DFT results

* gaseous AsO2Br, name: bromodioxoarsenic: binary-encounter-Bethe (BEB) theory on Hartree-Fock orbitals with an ωB97M-V threshold (remark: not checked against measurements) total electron-impact ionization cross section at 12 eV 0.0204 Å², total electron-impact ionization cross section at 15 eV 0.634 Å², total electron-impact ionization cross section at 20 eV 2.48 Å², total electron-impact ionization cross section at 30 eV 5.30 Å², total electron-impact ionization cross section at 50 eV 7.84 Å², total electron-impact ionization cross section at 70 eV 8.55 Å²
* single B atom on a pristine freestanding hexagonal SiO$_2$ bilayer: transition-state theory on rev-vdW-DF2 on r2SCAN+rVV10 geometries (remark: not checked against measurements; rough, by a factor of ten or more; no tunnelling) log10 of the rate of crossing the barrier through the sheet in s⁻¹ (from where it lands, 25 °C) 8.6, log10 of the rate of crossing the barrier through the sheet in s⁻¹ (from where it lands, 400 °C) 10.7
* Ge(100)-(2×1), with one H on each dimer atom, band of the bend of GeH bonded to three Ge (6 modes per cell) at the reacting site after the step Ge-H* + Hf(NMe2)4 → Ge-Hf(NMe2)3* + HNMe2, 1.3 nm² cell: DFT-PBEsol (remark: not checked against measurements; the product may have lower forms; rough, from few k-points) infrared intensity (per cell, summed over both in-plane directions) 3200 km/mol
* gas-phase reaction AlHMe2 → AlMe + CH4: ωB97M-V//PBE0-D3(BJ) (remark: not checked against measurements) activation enthalpy at 298 K (one step) 313.4 kJ/mol, Gibbs energy of activation at 298 K and 1 bar (one step) 314 kJ/mol, Gibbs energy of activation at 500 K and 1 bar (one step) 313 kJ/mol, Gibbs energy of activation at 700 K and 1 bar (one step) 312 kJ/mol
* adlayer of CuCp on Al-terminated θ-CuAl2(001), 1.46 nm² cell: r2SCAN+rVV10//rev-vdW-DF2 (remark: not checked against measurements) mean formation energy per adsorbate (0.7 per nm², against Cu(s), CH4(g) and H2(g)) 6.17 eV, mean formation energy per adsorbate (1.4 per nm², against Cu(s), CH4(g) and H2(g)) 6.15 eV, mean formation energy per adsorbate (2.1 per nm², against Cu(s), CH4(g) and H2(g)) 6.12 eV, mean formation energy per adsorbate (2.7 per nm², against Cu(s), CH4(g) and H2(g)) 6.11 eV, mean formation energy per adsorbate (3.4 per nm², against Cu(s), CH4(g) and H2(g)) 6.18 eV, mean formation energy per adsorbate (4.1 per nm², against Cu(s), CH4(g) and H2(g)) 6.27 eV
* a-InGaZnO (In:Ga:Zn = 1:1:2), O atom (bonded to 1 In and 3 Zn; 3.43 Å from the defect) at an O vacancy (charge +2; the missing O was bonded to 2 In and 1 Ga; nearest metals In at 2.2 Å, Ga at 2.5 Å, In at 2.5 Å, Zn at 3.4 Å and In at 3.9 Å): HSE06 on r2SCAN geometries (remark: such values missed their lab check; a learned potential made the glass; includes a lasting rearrangement of the glass) quadrupole coupling C_Q of ¹⁷O -2.99 MHz
* gas-phase reaction La(tBu)Cl2 → LaCl2 + tBu: PBE0-D3(BJ) (remark: not checked against measurements) bond dissociation enthalpy at 298 K 236.9 kJ/mol, reaction entropy at 298 K and 1 bar 177 J/(mol K)
* anion dissociation (GeCl$_3$(OH)⁻ → GeCl$_2$(OH)⁻ + Cl, gas phase): ωB97M-V//ωB97X-D3(BJ) (remark: not checked against measurements) dissociation energy at 0 K 1.98 eV
* clean W(110), reaction [C2H5S]* + Hf(NMe2)4 → NMe2* + [C2H5S]Hf(NMe2)3 (Hf(NMe2)4 = tetrakis(dimethylamido)hafnium) at a full inhibitor layer of diethyl sulfide (bound by Et2S → C2H5S* + C2H5*; 2.7 per nm²), 1.48 nm² cell: rev-vdW-DF2//r2SCAN+rVV10 (remark: not checked against measurements) reaction energy (from the separated reactants to the adsorbed products) 1.60 eV, reaction energy (from the separated reactants to the separated products) 2.09 eV
* gaseous TaCl3⁺, doublet, cation of: tantalum trichloride: ωB97X-D3(BJ) Ta-Cl distance (center to ligand) 2.202 Å, Cl-Ta-Cl angle 120 degrees
* a-InGaZnO (In:Ga:Zn = 4:1:1), O atom (bonded to 3 In and 1 Zn at 2.04 to 2.29 Å), defect-free, quenched sample 2: HSE06 on r2SCAN geometries (remark: such values missed their lab check; a learned potential made the glass) quadrupole coupling C_Q of ¹⁷O 1.65 MHz
* amorphous InGaZnO4, O atom (neighbours Zn at 1.96 Å (which has 4 O), Zn at 2.03 Å (4 O), In at 2.19 Å (6 O), In at 2.23 Å (6 O); 2.58 Å from the defect) at an O vacancy (charge +2; the missing O was bonded to 1 Ga and 2 Zn; nearest metals Zn at 2.2 Å, Ga at 2.5 Å, Zn at 2.8 Å, Ga at 3.1 Å and Ga at 3.5 Å): HSE06 on r2SCAN geometries (remark: such values missed their lab check; a learned potential made the glass) quadrupole coupling C_Q of ¹⁷O 2.21 MHz, field-gradient asymmetry η 0.84